[LC-ωPBE-D3(BJ)/SMD//B3LYP-D4] aq. reaction producing SiH3(OH) + GeF(OH)3 from HF + Ge(OH)3(OSiH3), undissociated species, c = 1 mol/L, pure H2O as implicit solvent only (remark: checked against only a few measurements; the continuum hydrates HF too weakly): free energy of reaction ΔG_r (T = 25 °C) = -19.8 kJ mol⁻¹
[DFT-r2SCAN] WSi2 (tungsten silicide) in I4/mmm, C11b-type, [001] tensile loading, transverse and shear stresses relaxed (remark: past the first instability in r2SCAN): ε_trans (⊥ load, ⊥ [100]) at ε_axial = +10% = -1.6 %, ε_trans (⊥ load, ⊥ [100]) at ε_axial = +12.5% = -1.9 %, ε_trans (⊥ load, ⊥ [100]) at ε_axial = +15% = -2.3 %, ε_trans (⊥ load, ⊥ [100]) at ε_axial = +17.5% = -2.6 %, ε_trans (⊥ load, ⊥ [100]) at ε_axial = +20% = -2.8 %
[RPBE on rescaled r2SCAN geometries] Os in P63/mmc, free-standing 0.55 nm diameter [10-10] nanowire, 8 atoms per repeat (remark: functionals differ widely on its moments; its moments gain little, and may vanish with more k-points): max. site magnetic moment = 0.00 μ_B
[DFT-r2SCAN] SiC in P63mc, Ga on Si's site at the C core of the basal 90° Shockley partial, 4H polytype, Burgers vector 1/3⟨1-100⟩, line along ⟨11-20⟩, glide plane (0001), core structure: glide set, with the double-period reconstruction, one defect per 12.3 Å of line (remark: not checked against measurements): (0/-1) transition level above the bulk valence band maximum for the defect in bulk material = 0.13 eV
[r2SCAN+rVV10] AlMe2Cl adsorbed on amorphous HfO2 with 6.7 F per nm², non-dissociative adsorption, θ = 0.84 nm⁻² (remark: one small patch, and a learned potential made the glass; the surface is metastable, as it has a lower form): shortest Cl-Hf bond length between adsorbate and surface = 2.66 Å, shortest Al-O bond length between adsorbate and surface = 1.88 Å, largest change in d(Al–Cl) from the free to the adsorbed molecule = 0.172 Å, largest change in d(Al–C) from the free to the adsorbed molecule = 0.034 Å
[DFT-PBEsol] hydroxylated monoclinic ZrO2(-111), with 4.5 bridging OH per nm², band of the O-H stretch of OH bonded to two Zr (the lower in wavenumber of 2 such; one mode per cell) at the reacting site after the step O-H* + HfCl4 → O-HfCl3* + HCl, 1.3 nm² cell (remark: not checked against measurements; the product may have lower forms): IR intensity per cell with the field normal to the surface = 19 km/mol
[r2SCAN+rVV10] Cl2/porous h-BN (one molecule, free-standing monolayer, one six-atom ring removed, one H on each of the 6 pore-edge atoms) (remark: r2SCAN+rVV10 missed its lab check on the few such cases measured; the molecule can also react with the sheet): E_ads (physisorption, negative = bound) = -0.310 eV
[PBEsol on rescaled r2SCAN geometries] CuAl2 intermetallic in I4/mcm, free-standing 0.57 nm thick (110) film, 5 atomic planes, both surfaces truncated at the Al plane 1.35 Å above the next Al plane, ordered array of 4.9 Cl adatoms per nm² on the upper surface, current in the [001] direction at 300 K (remark: not checked against measurements): G_ball/W = 4.65 G₀/nm, Sharvin conductance per unit area = 0.636 ×10¹⁵ S/m², ballistic G/A as a fraction of the bulk value = 0.556, (σ/τ)/(σ/τ)_bulk at equal constant τ = 0.258, ballistic conductance normalised by that of the bare film for the same transport direction = 0.676
[PW6B95-D3(BJ)//ωB97X-D3(BJ)] gas-phase addition MoO2(acac)2 + NH3 → MoO(acac)2(NH2)(OH), acac: acetylacetonate (remark: not checked against measurements): enthalpy of activation at 298 K (singlet pathway, from separated reactants) = 134.8 kJ mol⁻¹
[binary-encounter-Bethe (BEB) theory on Hartree-Fock orbitals with an ωB97M-V threshold] gaseous Mo(NtBu)2(NMe2), name: bis(tert-butylimido)(dimethylamido)molybdenum (remark: not checked against measurements; Hartree-Fock's electronic state may differ from DFT's): peak total electron-impact ionisation cross-section = 36.7 Å², electron energy at the peak of the ionisation cross section = 76 eV
[DFT-r2SCAN] Mo_Si substitutional defect at the coincidence-site interface of tetragonal-phase MoSi2(110) and N-terminated WC-structured TaN(0001), single antisite per 0.71 nm², domain-matched 4:9 in surface cells, rotated 0.1°, residual strain of 2.8% and 2.5% in the TaN (remark: this method missed its lab check; an idealized interface, with no sites tried inside the TaN; the host has moments that may be an artifact; the fracture surfaces are metastable): negative of the Rice–Wang embrittling potency for an antisite atom on the TaN fracture surface = -0.84 eV, change in the work of separation per unit area for an antisite atom on the TaN fracture surface = -0.19 J/m^2
[PBE0-D3(BJ)] gaseous NiCl2(AsH3): μ = 4.66 D, E_HOMO = -7.80 eV, calculated HOMO-LUMO separation = 4.26 eV, zero-point vibrational energy = 69.8 kJ mol⁻¹, standard absolute molar entropy, 298 K = 401 J/(mol K), harmonic wavenumber of the strongest infrared band = 463 cm⁻¹